First-principles data

Within DFT-r2SCAN, a Ge vacancy near the interface of HfO2 on Ge(001) (7.5 Å into the Ge from interface 1, the upper (001) face of Ge against HfO2, at a site bonded to 4 Ge) (remark: one site in one model; one charge is only metastable; not converged with the cell's size; the same calculation in HSE06 missed its lab check) is found to have an ε(-2/-3) − E_VBM, Ge of 0.53 eV. Within G0W0@ωB97X-D3(BJ)//ωB97X-D3(BJ), gaseous Hf(NMe2)3(NEtMe) (name: tris(dimethylamido)(ethylmethylamido)hafnium) (remark: not checked against measurements) is found to have a binding energy of occupied level 13, counted from the highest, with levels of like energy grouped of 15.1 eV, a binding energy of occupied level 14, counted from the highest, with levels of like energy grouped of 15.3 eV, a binding energy of occupied level 15, counted from the highest, with levels of like energy grouped of 15.5 eV, a binding energy of occupied level 16, counted from the highest, with levels of like energy grouped of 15.7 eV, a binding energy of occupied level 17, counted from the highest, with levels of like energy grouped of 15.7 eV and a binding energy of occupied level 18, counted from the highest, with levels of like energy grouped of 19.4 eV. the gas-phase protolysis Pt(acac)2 + HN(CH3)2 → Pt(N(CH3)2)(acac) + Hacac (Hacac: acetylacetone (enol), acac: acetylacetonate) was studied in ωB97X-D3(BJ), where its first reactant's reacting Pt–O bond length equals 1.99 Å, its Mayer's bond order for the reacting platinum-oxygen bond in the first-listed reactant equals 1.21, its Hirshfeld charge of Pt in the first reactant equals 0.34 e, its length of the reacting H–N bond in the second reactant equals 1.01 Å and its Mayer bond index for the H-N bond that reacts in the second reactant equals 0.98. the product complex of the gas-phase protolysis Rh(CH2CHCHCH2)Cp + PH3 → Rh(CH2CHCHCH2)(PH2) + CpH (multiplicity: singlet) was studied in ωB97X-D3(BJ), where its H-C bond distance (bond that forms during the reaction) equals 1.10 Å and its Mayer bond order of the new H–C bond made by the reaction equals 0.95. Within RPBE, an isolated F adatom on Ni(100) is found to have a shortest distance to an Ni atom at the most stable adsorption site of 1.97 Å, a perpendicular height over the clean surface's highest atom, in the most favorable site of 1.58 Å, a Bader charge q in the most favorable site of -0.67 e and an absolute value of the Hirshfeld-projected spin moment on the adatom, most stable site of 0.07 Bohr magnetons. Within r2SCAN+rVV10, ZrO2 in space group Pca2₁ (No. 29) (epitaxially strained to the (011) plane of the polar phase at -2% biaxial strain, in its own lowest-energy orientation) is found to have an average volume per cation of 33.17 Å³ and an average biaxial film stress σf (compressive negative) of -7.7 GPa. Within r2SCAN+rVV10 on rescaled r2SCAN geometries, interstitial Br in TaC in Fm-3m (most stable site, Br takes a site of C and pushes that atom out, Br next to 6 C and 6 Ta, host C displaced off the lattice sites, Br taken from HBr with release of H2) (remark: not checked against measurements; the small cell strains the interstitial, raising its energy) is found to have an E_sol (no ZPE) of 10.86 eV and a ΔE_sol (with r2SCAN ZPE correction) of 10.88 eV. Within rev-vdW-DF2//r2SCAN+rVV10, iPrOH adsorbed on bare monoclinic HfO2(001) (coverage 0.95 per nm², intact) (remark: the surface is metastable, as it has a lower form; at best metastable, as a reacted form is lower in r2SCAN+rVV10; a bond of the surface opens) is found to have an E_ads (negative for stable adsorption) of -2.03 eV. Ta substituting for Cu in amorphous Cu50Zr50 (avg. over sites) was studied in RPBE on r2SCAN geometries (remark: not checked against measurements; a learned potential made the glass), where its substitutional defect formation energy (bulk Ta and bulk Cu reservoirs) equals 1.10 eV. one oxygen atom introduced into the amorphous Ni50Zr50 structure (one supercell, lowest-energy site, neighbors Zr 2.25, Zr 2.32, Zr 2.33, Zr 2.33, Zr 2.33, Zr 2.35 Å) was studied in DFT-r2SCAN (remark: a most stable site has a host atom moved to another place, and a lower one may have been missed; a learned potential made the glass), where its Bader effective charge of O equals -1.46 e, its approximate partial atomic volume of oxygen equals 2.1 Å³ and its max. host atom displacement (Ni moves most) equals 4.05 Å. B on In's site in bixbyite In2O3 in Ia-3 (C2-symmetric In site, charge +2, B relaxed off the site) was studied in r2SCAN + T-matrix (remark: not checked against measurements; the defect's scattering is probably a little low; a charged defect's resonance can depend on the cell's size), where its f_res,min from the phonon scattering phase shifts, sharp or broad resonance equals 4.8 THz. Within DFT-r2SCAN, an iron-on-gallium substitution neighboring a zinc-on-gallium substitution (Fe_Ga–Zn_Ga) in wurtzite GaN (overall spin moment 4 μB when the defect charge is 0, 5 μB when it is -1, metastable arrangement when it is 0) (remark: this method missed its lab check) is found to have an acceptor ionization energy (0/-) of 0.59 eV and a charge-state transition level (0/-) under the CBM of 1.77 eV.